Computed values

compound & space group & theory & V/N [Å3/atom] \\
\hline
YCo$_9$Ge$_4$ & I4/mcm, No. 140 & r²SCAN & 13 \\
Mg₄PuN₅ & No. 87 & r²SCAN & 11 \\
Mn$_4$InSnC$_2$ & P$\bar{6}$m2, No. 187 & r²SCAN & 13 \\
K$_2$NiVSe$_4$ & Fddd, No. 70 & r²SCAN+rVV10 & 26 \\
LaRuGa & Pnma, No. 62 & r²SCAN & 21 \\
NiCu$_6$Au$_{12}$ & R$\bar{3}$, No. 148 & r²SCAN & 15 \\
LiZrPd & P4/nmm & r²SCAN & 18 \\
ordered Sr$_{0.25}$Ca$_{0.75}$MnO$_3$ & Pm, No. 6 & r²SCAN+U & 10 \\
Y2CuGe2O8 & Cm & r²SCAN+U & 12 \\
ScHfZn$_4$ & F$\bar{4}$3m, No. 216 & r²SCAN & 16 \\
La$_3$Sb$_2$Se & P$\bar{3}$m1, No. 164 & r²SCAN+rVV10 & 33 \\
SrAg$_2$GeSe$_2$S$_2$ & C2, No. 5 & r²SCAN & 24 \\